{"formula": "SrNiSi2(10-10) surface", "sg": "R-3m, no. 166", "case": "4.5 Å thick", "xc": "TM", "remark": "doubtful: it includes the strain energy of another functional's geometry", "surface energy [J/m²]": 1.3}